Computed values

| formula | system | method | remark | highest filled level relative to the polar Pca21 film's (aligned at the anions) [eV] | lowest empty level relative to the polar Pca21 film's (aligned at the anions) [eV] |
|---|---|---|---|---|---|
| monoclinic P21/c ZrO2 | lattice-matched to the polar phase's (011) plane under +3% biaxial strain, in its own preferred orientation by energy | HSE06 on r²SCAN+rVV10 geometries | not checked against measurements | -0.09 | -0.16 |
| t-ZrO2 (space group P42/nmc) with uncompensated vacancies on 1.56% of the O sublattice | sharing the in-plane lattice of the polar phase's (111) film at +2% biaxial strain, in the orientation where its own energy is lowest, Zr32O63 computational cell | HSE06 on r²SCAN+rVV10 geometries | not checked against measurements | 0.03 | 0.12 |
| antipolar orthorhombic (Pbca) HfO2 with uncompensated vacancies on 3.12% of the O sites | clamped to the polar phase's (001) plane at -2% biaxial strain, in its own lowest orientation, Hf32O62 cell | HSE06 on r²SCAN+rVV10 geometries | not checked against measurements | 0.02 | 0.05 |